Task: estimate the r2SCAN+rVV10 result for an F atom (bonded to Al of the surface) of reacted BF3 (split into BF2 (on Al and N) and F (on Al)) on clean AlN(10$\bar{1}$0) (θ = 1.08 nm⁻²) (remark: other products may be lower).
Answer: distance from adsorbate F to the bonded surface Al atom 1.66 Å and height h above the top non-H atom of the adsorbate-free slab 1.7 Å